When V_O defect in the interface region of a-ZrO2 on a-Al2O3 (a-Al2O3 side, 4.1 Å from interface 1, site with 3 Al nearest neighbors, Fermi level at the valence band maximum of a-ZrO2, O2 molecule reference) is calculated with r2SCAN (remark: one site in one model; includes a wider rearrangement of the stack; not converged with the cell's size; not checked against measurements), the E_form(q = +1) is 3.36 eV and the E_form(q = 0) is 6.98 eV.

We ran r2SCAN on an O atom (bonded to 2 In and 2 Zn; 2.72 Å from the defect) at an O vacancy (charge 0; the missing O was bonded to 2 In and 1 Ga; nearest metals Ga at 1.5 Å, In at 1.7 Å, In at 2.2 Å, Ga at 3.3 Å and Ga at 3.5 Å) in a-InGaZnO (In:Ga:Zn = 1:1:2) (remark: not checked against measurements; a learned potential made the glass; with the core hole its sign may differ) and found that its ΔEB(O 1s, initial state) with respect to the pristine-film O average is -0.06 eV and its initial-state O 1s core-level binding energy shift relative to the same atom in the defect-free structure is 0.12 eV.

We ran rev-vdW-DF2 on the band of the Ga-O stretch of OH bonded to Ga (the lower in wavenumber of 2 such; one mode per cell) at the reacting site before the step O-H* + O-ZnEt* → (O)2Zn* + C2H6 (earlier: ZnEt2 binds at O-H and loses Et as C2H6) on amorphous InGaZnO4 with 6.9 OH/nm² (simulation cell of 1.2 nm²) (remark: such values missed their lab check in r2SCAN+rVV10; one small patch, and a learned potential made the glass) and found that its vibrational frequency in the harmonic approximation is 587 cm⁻¹.

When a neutral Bi atom on Si's site in clean Ge-terminated Si(001)-(2×1) (surface supercell of 2.36 nm²) is calculated with HSE06-D3(BJ)//r²SCAN+rVV10 (remark: r2SCAN+rVV10 missed its lab check; its electronic state is in doubt; may include the trapping of the dopant's carrier; the reference's carrier lies at the surface, so it depends on that one's depth), the energy change on moving the atom from the ninth to the second layer is -0.89 eV, the E_seg, 9th → 3rd layer, between dimer rows (negative if favorable) is -0.41 eV, the layer-9-to-layer-3 segregation energy, beneath-dimer-row position, negative values favour segregation is -0.13 eV, the E_seg(9→4), inter-row site, negative = favourable is -0.39 eV, the segregation energy from the ninth to the fourth atomic layer (under a dimer row), negative if favourable is -0.22 eV and the segregation energy from the ninth to the sixth atomic layer, negative if favourable is -0.15 eV.

When an extra Al atom in amorphous GeS2 (charge 0, mean over cells) is calculated with r²SCAN+rVV10 on r²SCAN geometries (remark: not checked against measurements; a learned potential made the glass; charge or spin leaves the guest in some cells; the guest binds to a flaw of the glass in some cells; a lower path may be missing), the diffusion barrier for 10 Å of travel starting at the global-minimum site is 2.98 eV.

When F on O's site next to Li on Ga's site in beta-Ga2O3 [C2/m] (charge +2, spin 3/2, on the Ga site with 4 O at a mean 1.84 Å and the O site with 4 Ga at a mean 2.01 Å, about Cs symmetry, nucleus: Ga with 4 O at 1.82 to 1.89 Å, 3.55 Å from the atom with the most spin, mean of 2 alike) is calculated with HSE06 (remark: the ground state is unsure; the isotropic part lacks core polarization), the ⁶⁹Ga A-tensor eigenvalue of least magnitude is -24.9 MHz, the gallium-69 hyperfine parameter along the principal axis of second-strongest coupling is -25.9 MHz and the ⁶⁹Ga A-tensor eigenvalue of largest magnitude is -26.4 MHz.

We ran B3LYP-D4/C-PCM on aqueous Si-O bond cleavage of SiF3-OAl(OH)3⁻ (Al silicate cluster model) by H3PO4 (explicit solvation by 3 further H2O, 1 mol dm⁻³ etchant, by an associative mechanism) (remark: this method missed its lab check; the metal has fewer neighbors than in many solids, so may react far more easily than its film; the metal may hold too few waters; forms with a further bridge, which can be much lower, were left out) and found that its rise in G at 25 °C evaluated between the same two points as the ωB97M-V barrier is 44.8 kJ mol⁻¹.

We ran PBEsol on the band of the O-H stretch of weakly hydrogen-bonded OH bonded to Si (the higher in wavenumber of 2 such; one mode per cell) at the reacting site before the step O-HfI3* + NH3 → O-HfI2(NH2)* + HI (earlier: HfI4 binds at O-H and loses I as HI) on α-cristobalite SiO2(101) surface with 4.9 single silanol groups per nm² (simulation cell of 1.6 nm²) (remark: not checked against measurements; rough, from few k-points) and found that its IR intensity per cell summed over both in-plane directions is 450 km/mol.

We ran r²SCAN-D4//ωB97X-D3(BJ) on the gas-phase dissociation AsCl2(OiPr) → AsCl(OiPr) + Cl (remark: not checked against measurements) and found that its BDE at 0 K is 3.41 eV.

We ran r²SCAN ΔSCF on r²SCAN+rVV10 geometries on an F atom (bonded to C, and to Ru of the surface) of intact adsorbed CH2F2 on Ru(0001) surface with a 1/4 ML p(2×2) oxygen adlayer in hcp hollow sites (coverage 0.99 × 10¹⁴ cm⁻²) (remark: not checked against measurements) and found that its F 1s BE shift (after adding the work function of the surface without adsorbates, reference: F attached to C in CH2F2 vapor) is -1.63 eV, its F 1s BE shift, initial-state part (adsorbate-free surface WF added, reference: F bonded to C in gas-phase CH2F2) is 1.33 eV and its electronic relaxation part of the work-function-corrected fluorine 1s XPS shift vs. F attached to C in CH2F2 vapour (Φ of the adsorbate-free surface added) is -2.96 eV.

We ran RPBE on rescaled r²SCAN geometries on an isolated [10-10] nanowire with a diameter of 0.46 nm, made of Al3 Ir1 [P63/mmc, No. 194] (8-atom Al6Ir2 repeat unit) (remark: this method missed its lab check on elements' work functions; partly reconstructed from the ideal cut) and found that its Φ is 3.58 eV.

We ran r²SCAN+rVV10 on the band of the up-and-down vibration of H bonded to three Mo (mixed with the in-plane vibration of H bonded to three Mo; the lower in wavenumber of 2 such; one mode per cell) at the reacting site before the step SiH2* → SiH* + H* (earlier: SiH4 dissociates at its bond to H, then the fragment gives H to the face) on clean Mo(110) (simulation cell of 1.1 nm²) (remark: not checked against measurements) and found that its absolute IR intensity A per cell (E-field perpendicular to the surface) is 0.0 km/mol.

When the dissociation of adsorbed AlH(CH3)Cl into adsorbed Al(CH3)Cl and H on the Al/Ru-terminated RuAl(110) surface is calculated with harmonic transition-state theory on r²SCAN+rVV10//rev-vdW-DF2 (remark: the same calculation in rev-vdW-DF2 missed its lab check on barriers; the slab's lower magnetic state isn't used), the log10 of the rate constant of the forward reaction in s⁻¹ at 200 °C is 13.0, the log10 of the rate constant of the forward reaction in s⁻¹ at 300 °C is 13.1, the log10 of the rate constant of the forward reaction in s⁻¹ at 400 °C is 13.1, the log10 kb (s⁻¹ per site, unit coverages) at 300 °C is 12.7 and the log₁₀ of the surface reaction probability per collision from the gas phase at 300 °C is 0.0.

We ran harmonic transition-state theory on optB88-vdW//rev-vdW-DF2 on the reaction Al(CH3CH(CH2)CH3)(iPr-amd)* → Al(CH3CH(CH2)CH3)* + iPr-amd* on Al-terminated Ni2Al3(10-11) (iPr-amd: N,N'-diisopropylacetamidinate) (remark: the same calculation in rev-vdW-DF2 missed its lab check on barriers) and found that its log10 of the rate constant of the forward reaction in s⁻¹ at 200 °C is 2.0, its log10 of the rate constant of the forward reaction in s⁻¹ at 300 °C is 4.2, its log10 of the rate constant of the forward reaction in s⁻¹ at 400 °C is 5.7 and its log10 kb (s⁻¹ per site, unit coverages) at 300 °C is 2.2.

We ran PBEsol on r²SCAN geometries on Nb migration by the vacancy mechanism in Ni2Si [Pnma] (on Ni's site, paired with a vacancy of Ni, axes b < a < c, rich limits set by the pure elements or spontaneous vacancies, ignoring other compounds) (remark: the same calculation in r2SCAN missed its lab check; diffusion in real samples may be far faster) and found that its activation energy of diffusion with equilibrium vacancies, Ni-rich is 2.80 eV and its activation energy of diffusion with equilibrium vacancies, Si-rich is 1.86 eV.

We ran PBE0-D3(BJ)//ωB97X-D3(BJ) on gaseous BPhCl2 (name: dichloro(phenyl)borane) (remark: not checked against measurements) and found that its vertical ionization energy is 9.46 eV, its adiabatic ionisation energy is 9.21 eV, its vertical electron affinity (VEA) is 0.64 eV, its adiabatic electron affinity is 0.85 eV and its VDE of the anion is 0.98 eV.

When the gas-phase dissociation CoCp(py) → Co(py) + Cp (py: pyridine) is calculated with ωB97M-V//ωB97X-D3(BJ) (remark: not checked against measurements), the BDE at 0 K is 3.54 eV.

When Ti on Hf's site next to interstitial H in HfO2 [Pca21] (charge -2, C1 symmetry, local vibrational mode: the 3rd highest of 3) is calculated with HSE06 at r²SCAN's lattice, the vibrational frequency in the harmonic approximation is 1119 cm⁻¹.

When cyclo[CH2CH2CH2CH2CH] adsorbed on Al-terminated D023-ZrAl3(110) is calculated with rev-vdW-DF2 (remark: this method missed its lab check), the reaction energy of formation from gaseous CH4 and gaseous H2 is 3.52 eV.

We ran optB88-vdW//rev-vdW-DF2 on dmap dissociation from adsorbed AlH2(dmap) on Al-terminated NiAl(100) (dmap: 1-dimethylamino-2-propoxide) (remark: this method puts whole depositions too far uphill) and found that its energy change of the surface reaction, each species adsorbed on its own is 0.34 eV.

We ran transition-state theory on r²SCAN+rVV10 on the etch step *OH + *OH → *O + H2O(g) (H2O forming from OH and a neighbouring OH; once the site has reacted with 2 HF) on adsorbate-free rutile SnO2(110) (in-plane cell area of 1.29 nm²) (remark: not checked against measurements; sensitive to the slab's thickness; the initial surface may have a lower form; the products lie above the transition state) and found that its base-10 logarithm of the rate constant k (s⁻¹) for crossing the activation barrier at 25 °C is -24.5, its base-10 logarithm of the rate constant k (s⁻¹) for crossing the activation barrier at 250 °C is -8.1 and its base-10 logarithm of the rate constant k (s⁻¹) for crossing the activation barrier at 600 °C is 0.6.

When substitutional Sc on the Hf site neighboring an interstitial H atom in Hf1 O4 Zr1 [Pc, No. 7] (net magnetization 1 μB (q = -1), 0 μB (q = -2)) is calculated with HSE06 (remark: one charge is never the lowest (negative U); such values missed their lab check), the energy released on relaxing charge state -1 from the equilibrium geometry of charge state -2 to its own is 2.22 eV.

We ran HISS on hydrogen interstitial near the heterointerface of an amorphous Al2O3 film on amorphous Si3N4 (on the a-Si3N4 side, 1.1 Å from interface 2, bonds: 1 O at charge +1, 1 Al and 1 Si at charge -1) (remark: one site in one model; a metastable level in HSE06; the same calculation in HSE06 missed its lab check) and found that its trap energy ET − EV for the 0/-1 transition, with respect to the a-Si3N4 valence band is 1.45 eV.

We ran PBE0-D3(BJ) on r²SCAN+rVV10 geometries on the reaction Ti-O + H2 → Ti-H + H-O of one molecule with one Ti-O bond in SrTiO3 glass (at one 1.84 Å bond picked for a low product, with the attacked Ti bonded to 5 O, and the leaving O to 1 Ti and 4 Sr at angles of 89°, 95°, 105° and 159° to the bond) (remark: barely checked against measurements; a learned potential made the glass; other bonds change too; probably about 0.2 eV too low, to judge by coupled cluster on molecules; the search is unsure in glasses with a metal; reducing the cations instead may be far more favourable; the attacked bond doesn't fully break) and found that its transition-state energy relative to the gas-phase molecule and pristine glass is 1.09 eV.

When a Ge-site vacancy neighboring an interstitial H atom in α-quartz GeO2 (charge -3, atom: O with 1 Ge at 1.69 Å, 1.5 Å from the defect) is calculated with r²SCAN ΔSCF (remark: such values missed their lab check), the core-hole screening component of the oxygen 1s XPS chemical shift vs. the defect-free crystal is -0.23 eV.

We ran LC-ωPBE-D3(BJ)/SMD//B3LYP-D4 on Sn–N bond breaking by OH⁻(aq) in the SnF3-NHSn(OH)3 cluster model of an oxidized Sn nitride surface (3 more waters included explicitly, 1 mol dm⁻³ etchant, proceeds by hydrolysis) (remark: this method missed its lab check; the change with temperature is unreliable; rough, as its top isn't a saddle; the metal has fewer neighbors than in many solids, so may react far more easily than its film; the metal may hold too few waters; ωB97M-V's barriers on metals are below measured ones; forms with a further bridge, which can be much lower, were left out) and found that its log10 of the Eyring rate constant per bond (s⁻¹) at 80 °C and 1 M etchant is -1.4.

We ran HISS on O interstitial in 5:1:3 (In:Ga:Zn) amorphous In-Ga-Zn oxide (where the defect of charge 0 is a peroxide species, first O coordinated to Zn at 2.03 Å and In at 2.18 and 2.65 Å, second to In at 2.10 and 2.16 Å) (remark: a learned potential made the glass; not checked against measurements, and a related check on crystals missed; one site in one model) and found that its (0/2−) thermodynamic transition level below the conduction band edge is 1.18 eV.

When Mo at a substitutional site in C [Fd-3m, No. 227] (most stable geometry for each charge state) is calculated with HSE06, the relaxation volume in charge state -1 with the Fermi level at the valence band maximum is 14.2 Å^3, the relaxation volume of the defect with charge -1, electron chemical potential at the CBM is 13.4 Å^3, the (dE_f/dε_∥)_min over orientations, (001) biaxial strain, tension positive, q = -1, EF = E_VBM is -765 meV/%, the maximum dE_f/dε over defect orientations for biaxial tensile strain in the (001) plane, q = -1, EF at the VBM is -677 meV/%, the strain derivative of the defect formation energy for uniaxial stress along [110] (tensile strain positive), charge state -1, EF at the VBM, minimum over defect orientations is -379 meV/% and the max ∂E_form/∂ε for [110] uniaxial stress, tension positive, maximum taken over orientations, charge state q = -1, εF = VBM is -335 meV/%.

We ran a mean-field microkinetic model on r²SCAN+rVV10//rev-vdW-DF2 (worse than guessing on published processes) on thermally driven ALD of Rh on Rh(100) with (1,5-cyclooctadiene)(2,4-pentanedionato)rhodium followed by H2 (doses: 10 Pa for 2 s then 100 Pa for 10 s, with 5 s purges, acac: acetylacetonate, cod: 1,5-cyclooctadiene) (remark: this model missed its lab check; the model has no sink for the precursor's carbon, so any that stays limits growth; self-limited growth) and found that its net number of Rh atoms deposited per unit area per cycle at 300 °C is 0.16 atoms/nm² and its net number of Rh atoms deposited per unit area per cycle at 400 °C is 0.35 atoms/nm².

We ran ωB97M-V/SMD//B3LYP-D4 on the second intermediate in the aqueous cleavage of the Si-O bond of SiF3-OH by water (helped by H3PO4) (3 further explicit waters, etchant at 1 mol/L, associative path; at this point: adduct) and found that its WBI of the Si–O bond to the leaving group is 0.67, its q_IAO(central Si) is 2.02 e and its IAO partial charge of the leaving oxygen atom is -0.86 e.

We ran PBEsol + harmonic transition-state theory on rescaled r²SCAN geometries and vibrations on N migration by the interstitial mechanism in WC [P-6m2] (at rest N takes a site of C and pushes that atom out, in the fastest direction, nearly isotropic, under 1 bar of N2, as if the solution stayed dilute and no compound formed) (remark: not checked against measurements; a lower path may have been missed) and found that its log10 P (permeability in atoms/m/s, T = 100 °C) is -64.4, its log10 P (permeability in atoms/m/s, T = 400 °C) is -27.4 and its log10 P (permeability in atoms/m/s, T = 800 °C) is -10.2.

When interstitial H near the HfO2–GaAs(001) interface (Ga-terminated GaAs) (0.1 Å into the GaAs from interface 2, the lower cation-terminated (001) face of GaAs against HfO2, bonded to 1 O at charge +1, bonded to 1 Ga + 1 Hf at charge -1) is calculated with HSE06 (remark: one site in one model; the H stays a proton, with its electrons on the stack's own atoms; this method missed its lab check), the isotropic 69Ga hyperfine splitting constant of the atom bearing the most spin density, in the 0 charge state is 2534.5 MHz.